Task: estimate the r2SCAN+rVV10 with PBEsol's Born charges and ε∞ result for perovskite BaTiO3 with 6 Pb for Ba in 8 formula units (one quasi-random cell, stress-free, space group P4mm, pseudocubic axes a ≤ b ≤ c, single domain at 0 K and fixed strain) (remark: this method missed its lab check; the cell is polar, so this may be a frozen ferroelectric's response).
Answer: b-axis relative permittivity between −1 and +1 MV/cm 129, P(1 MV/cm) − P(0) along b 11.34 μC cm⁻² and stored energy density at 1 MV/cm along the b axis 5.51 J/cm³

Q: What does r2SCAN-D4//ωB97X-D3(BJ) give for the reactant-side complex (gas-phase insertion, TaI5 + SiHCl → Ta(SiHClI)I4) (total electron spin 0) (remark: not checked against measurements)?
A: The ΔH(298 K) relative to separated reactants is -120.3 kJ mol⁻¹.

Task: estimate the r²SCAN result for an O atom (neighbours Ga at 1.80 Å (which has 4 O), Ga at 1.98 Å (5 O), In at 2.19 Å (4 O); 2.37 Å from the defect) at an O vacancy with one H 2.8 Å away (charge 0; as H on metal; the missing O was bonded to 1 In and 2 Ga; the metals nearest to the vacant site are Ga at 2.1 Å, In at 2.2 Å, Ga at 2.6 Å, In at 2.8 Å and Ga at 3.2 Å) in non-crystalline In-Ga oxide of metal composition In:Ga = 1:5 (remark: not checked against measurements; a learned potential made the glass; this form is never the stable one in HSE06).
Answer: contact hyperfine parameter for O-17 -38.2 MHz, principal value of A(¹⁷O) with the smallest magnitude -26.0 MHz, intermediate-magnitude ¹⁷O A-tensor principal component -26.2 MHz and largest-magnitude principal component of the oxygen-17 hyperfine interaction -62.5 MHz

Q: What does optB88-vdW on rev-vdW-DF2 geometries give for an ordered monolayer of the phosphonic acid C11H25O3P (R-PO(OH)2 → RPO3H* + ½ H2, R = undecyl) on bare Au(111) (remark: not checked against measurements; without the herringbone reconstruction; a small difference, which magnifies errors)?
A: The reaction energy ΔEr per molecule inserted into the monolayer (from 3.43 to 3.92 molecules/nm², negative if downhill) is -1.7 eV and the reaction energy ΔEr per molecule inserted into the monolayer (from 3.92 to 4.58 molecules/nm², negative if downhill) is -2.4 eV.

Q: What does HSE06 on r2SCAN geometries give for C-doped cubic BN (F-43m) with 1.56% of the B sites substituted (1.3×10²¹ cm⁻³) (neutral dopants in a periodic supercell, lattice constants fixed at the undoped r2SCAN values, 3m site symmetry, without SOC) (remark: not checked against measurements)?
A: The energy of the lowest minority-spin VBM-derived level relative to the undoped VBM is -0.412 eV, the minority-spin spectral weight carried by the lowest level arising from the splitting of the valence band maximum (VBM) is 14 %, the energy shift on doping of the second-lowest component of the split valence band maximum in the minority-spin channel is -0.028 eV, the spectral weight of the second-lowest-energy component of the split valence band maximum in the minority-spin channel is 66 %, the third-lowest split VBM level, shift on doping, minority spin is 0.461 eV and the spectral weight of the 3rd-lowest sublevel of the split valence band maximum, minority-spin channel is 18 %.

Q: What does r2SCAN+rVV10 give for the etch step (*O)Si(OH)3 + H2O(g) + H2O(g) → *OH + H2O(g) + Si(OH)4(g) (H2O breaking the last Si-O back bond, with a second H2O as the proton's relay; once the site has reacted with 2 H2O) on SiO2 (amorphous, free surface OH: 1.4 nm⁻²) (Si site with initial Si-O bond lengths of 1.62, 1.62, 1.63 and 1.64 Å, cleavage of the 1.64 Å bond, 1.45 nm² surface cell) (remark: one patch of a glass that a learned potential made; one site of one small amorphous model; the surface is metastable, as it has a lower form)?
A: The Si-O distance at the transition state (a bond that the reaction forms) is 1.73 Å, the O-H distance at the TS (shorter of the two bonds formed) is 1.13 Å, the O-H distance at the TS (longer of the two bonds formed) is 1.39 Å, the transition-state O-H bond length, shorter of the two bonds broken is 1.08 Å, the O-H bond length at the saddle point, longer of two broken bonds is 1.29 Å and the silicon–oxygen separation in the transition state for the bond that breaks is 1.85 Å.

Q: What does r²SCAN give for an O atom (bonded to 2 In and 1 Ga; 3.01 Å from the defect) at an O vacancy holding two H (charge +2; as one H on metal and a hydroxyl; the missing O was bonded to 2 In and 2 Ga; nearest metals Ga at 2.0 Å, In at 2.3 Å, Ga at 2.3 Å, In at 3.0 Å and In at 3.3 Å) in non-crystalline In-Ga oxide of metal composition In:Ga = 1:1 (remark: not checked against measurements; a learned potential made the glass; without the cell's charged background, about 0.2 eV higher per unit of positive charge; with the core hole its sign may differ)?
A: The O 1s XPS binding energy shift (initial-state approximation) referenced to the mean of all O sites in the defect-free film is -0.36 eV and the O 1s binding energy shift in the initial-state approximation, relative to the same atom without the defect is 0.07 eV.

Q: What does rev-vdW-DF2//r2SCAN+rVV10 give for the removal of one surface atom as NH3(g) on GaN(0001) (0.75 ML OH and 0.25 ML H2O filling the Ga top sites) + 3.8 HCl adsorbed per nm² (simulation cell with a 1.05 nm² cross-section parallel to the surface) (remark: not checked against measurements; a rebuilt layer, which a real surface needn't reach; an upper bound; the polar slab has an unscreened field; the starting surface has a lower form)?
A: The lowest removal energy found among the sites, with any ligands supplied by the surface is 1.30 eV.

Task: estimate the ωB97M-V//ωB97X-D3(BJ) result for the gas-phase dissociative electron attachment e⁻ + Mn(OH)(acac) → Mn(OH) + acac⁻ (acac: acetylacetonato) (remark: not checked against measurements).
Answer: 0 K thermochemical threshold energy 1.78 eV

Task: estimate the r²SCAN result for oxygen vacancy in amorphous In–Ga–O (In:Ga = 2:1) (remark: a learned potential made the glass; not checked against measurements; the RPA puts such levels lower in energy; some of its traps are shallow in r2SCAN, and may ionise in a larger cell; leaves out sites that trap nothing; at some sites another trap is over 1 eV lower).
Answer: standard deviation of the ε(+2/0) transition level across defect sites 0.34 eV

Task: estimate the HSE06 on r2SCAN geometries result for an O atom (bonded to 1 In and 2 Ga; 2.75 Å from the defect) at an O vacancy holding one H (charge +1; as H on metal; the missing O was bonded to 3 Ga; nearest metals Ga at 1.8 Å, Ga at 2.0 Å, Ga at 2.5 Å, Ga at 3.4 Å and In at 3.6 Å) in amorphous In-Ga-Zn-O (In:Ga:Zn = 1:4:1) (remark: such values missed their lab check; a learned potential made the glass).
Answer: ¹⁷O QCC (C_Q) 5.82 MHz

Q: What does r2SCAN+rVV10 give for the band of the antisymmetric N-C stretch of CH3 bonded to N (mixed with the rock of CH3 bonded to N; one mode per cell) at the reacting site before the step NMe2* → MeN=CH2* + H* (earlier: NMe2 is adsorbed alone) on bare Ru(0001) surface (cell covering 1.0 square nanometres) (remark: not checked against measurements)?
A: The IIR per cell (E ⊥ surface) is 0.0 km/mol.